{"formula": "Ta7Nb", "sg": "I4/mmm", "case": "(100) surface, 11.6 Å film", "xc": "DFT (LDA)", "work function [eV]": 4.50}
{"formula": "IrRhIn2", "sg": "Fm-3m", "case": "(110) surface, 9.1 Å film", "xc": "DFT-HSE06", "work function [eV]": 4.75}